Simulation summary

Calculations on AuSr3PO2 (Pmm2) with r2SCAN meta-GGA yield a calculated density of 6.20 g/cc, a ΔE vs. competing phases of 113 meV/atom, a cohesive energy of 4.59 eV per atom and a N(EF) of 0.06 per eV per atom.
Calculations on SnPa (Fm-3m) (no spin) with r2SCAN+rVV10 yield a calculated density of 9.90 g/cc, a cohesive energy of 5.21 eV per atom and a N(EF) of 1.887 per eV per atom.
Calculations on Pt3Se2 (R32) with r2SCAN+rVV10 yield a calculated density of 13.30 g/cc, a ΔE vs. competing phases of 251 meV/atom, a cohesive energy of 4.83 eV per atom and a N(EF) of 0.41 per eV per atom.
Calculations on Co2Ru5 (Cm) with r2SCAN meta-GGA yield a calculated density of 11.57 g/cc, a ΔE vs. competing phases of 26 meV/atom, a cohesive energy of 5.82 eV per atom and a N(EF) of 0.82 per eV per atom.
With r2SCAN meta-GGA, we obtain for FeB-type thorium monosilicide a calculated density of 8.86 g/cc, a ΔE vs. competing phases of -29 meV/atom, a cohesive energy of 6.02 eV per atom and a N(EF) of 0.55 per eV per atom. Experimentally, it has a density of 9.03 g/cm³ (B27, calculated from lattice constants, X-ray).
With r2SCAN meta-GGA, we obtain for ordered Zr0.5Ti0.5O2 (Cmmm) a calculated density of 4.84 g/cc, a ΔE vs. competing phases of 79 meV/atom and a cohesive energy of 7.08 eV per atom. Experiment gives Zr0.5Ti0.5O2 (orthorhombic, Pbcn) a density of 5.15 g/cm³ (theoretical density from unit cell).
With r2SCAN meta-GGA, we obtain for YScO3 (yttrium orthoscandate) (R-3) a calculated density of 4.63 g/cc, a ΔE vs. competing phases of 61 meV/atom and a cohesive energy of 7.14 eV per atom. Measurements on YScO3 (perovskite, Pnma) find a density of 4.931 g/cm³ (from unit-cell volume).
With r2SCAN+U+rVV10, we obtain for CuFeC2O6 (C2/m) a calculated density of 3.51 g/cc and a ΔE vs. competing phases of 115 meV/atom.